compound  space group  system  observed  theory  result
LaZnGe2  P21/m  -  -  SevenNet-0 (machine-learned potential)  frequency of the lowest Γ-point optical mode (negative values denote imaginary frequencies) 26.72 1/cm
W4IrPt3  Fmm2  -  -  PET-OMat-S (machine-learned potential)  frequency of the lowest Γ-point optical mode (negative values denote imaginary frequencies) 91.62 1/cm
Ba2Nb3O8  C2/m  -  -  PET-OMat-S (machine-learned potential)  frequency of the lowest Γ-point optical mode (negative values denote imaginary frequencies) -82.50 1/cm
NbNi2Si3  R3m  -  -  PET-OMat-S (machine-learned potential)  frequency of the lowest Γ-point optical mode (negative values denote imaginary frequencies) 109.8 1/cm
HfPd2In  P4/mmm  -1.5% uniaxial strain along [100]  -  r2SCAN meta-GGA  frequency of the lowest Γ-point optical mode (negative values denote imaginary frequencies) 83.50 1/cm
Rb2UF6  P-62m  -  -  BEEF-vdW  frequency of the lowest Γ-point optical mode (negative values denote imaginary frequencies) 49.41 1/cm
Zr4Ru8SnGe3  Pm-3m  -  -  PET-OMat-S (machine-learned potential)  frequency of the lowest Γ-point optical mode (negative values denote imaginary frequencies) 131.5 1/cm
C2H6Hg2O6S2  C2/c  -  -  r²SCAN+D3(BJ)  frequency of the lowest Γ-point optical mode (negative values denote imaginary frequencies) 31.09 1/cm
In4SbAs3Si4S4  R3m  -  -  PET-OMat-S (machine-learned potential)  frequency of the lowest Γ-point optical mode (negative values denote imaginary frequencies) -157.9 1/cm
HfZr2Co9  R-3m  -  -  MACE-MPA-0 (machine-learned potential)  frequency of the lowest Γ-point optical mode (negative values denote imaginary frequencies) 70.22 1/cm
VMnCoGe  P4mm  -  -  MACE-MPA-0 (machine-learned potential)  frequency of the lowest Γ-point optical mode (negative values denote imaginary frequencies) 136.2 1/cm
NaH6PO6  P212121  at 5 GPa  NaH6PO6 (P212121) at ambient pressure: refractive index = 1.4629 (at 589 nm)  r2SCAN meta-GGA  frequency of the lowest Γ-point optical mode (negative values denote imaginary frequencies) 75.68 1/cm; orientationally averaged electronic relative permittivity εr,∞ 2.319; mean long-wavelength refractive index 1.523